Simulation summary

According to PBEsol+SOC, ZrNi2B2 [I4/mmm] has a density of states within about 0.2 eV of the Fermi level of 0.568 states/eV per atom.
At the HSE level, AlPO4 [P21] (+2.4% biaxial strain in the (001) plane, other dimensions held) shows a lowest optical phonon at the zone centre (negative if imaginary) of -27.58 cm⁻¹.
At the r2SCAN+rVV10 level, Ge5 Si1 Sn4 [Cm] shows a density of states within about 0.4 eV of the Fermi level of 0.041 states/eV per atom.
According to PBEsol on HSE06 bands + spin-orbit coupling, CaMgSe2 [P4/mmm] (-0.5% biaxial strain in the (100) plane) has an electron mobility at 300 K (mean over directions) of 89.59 cm²/(V s), an electron mobility at 300 K (in the strained plane, on average) of 92.79 cm²/(V s) and an electron mobility at 300 K (normal to the strained plane) of 83.19 cm²/(V s).
At the GGA-PBEsol level, Ga1 In2 P2 Sb1 [Cm] shows an elastic Debye temperature of 276.1 K.
At the PBEsol+D3(BJ) level, CsMg2Cd2As3 [Pmmm] (remark: doubtful) shows an electron effective mass of 0.09 m_e.
According to PET-MAD-S 1.6 (machine-learned potential), Hf4RhIn [P4/mmm] has a bulk modulus of 104 GPa.
At the HSE level, Mo4 N6 V1 Zr1 [R3] shows a density of states within about 0.4 eV of the Fermi level of 0.445 states/eV per atom.
At the r²SCAN level, K2NaSc3Se6 [Cm] shows a static dielectric constant of 15.1.
According to MS-B86bl, La3 Lu1 S4 [Cmmm] has a density of states within about 0.2 eV of the Fermi level of 0.489 states/eV per atom.
At the PET-OMat-S (machine-learned potential) level, Ca3PBr3 [Pm-3m] shows a volume of 29.3 Å³/atom.
According to GGA-PBEsol, Ni7PdSi4 [I-42m] has a density of states within about 0.4 eV of the Fermi level of 0.471 states/eV per atom, a shear modulus (Hill average) of 56.09 GPa, a Young's modulus (Hill average) of 152.9 GPa, an elastic constant C11 of 280.4 GPa, an elastic constant C12 of 110.4 GPa and an elastic constant C13 of 168.3 GPa.
According to r2SCAN+D3(BJ)-ATM, K3 Sc3 Se5 Te1 [Cm] has a hole mass (harmonic mean over directions) of 0.408 m_e.
According to GGA-PBEsol, NaLi2Sb [Fm-3m] has a formation energy of -0.59 eV/atom.
At the r²SCAN level, CuBC4N4 [P-43m] (+1.2% biaxial strain in the (111) plane) (remark: without LO-TO splitting) shows a highest zone-center phonon of 2311 cm-1.
At the GGA-PBEsol level, LiAgS [Cmme] shows a hole mass (harmonic mean over directions) of 0.459 m_e, a shear modulus (Hill average) of 12.44 GPa, a Young's modulus (Hill average) of 34.06 GPa, a Poisson's ratio (Hill average) of 0.369 and a longitudinal speed of sound in a polycrystal of 3.686 km/s.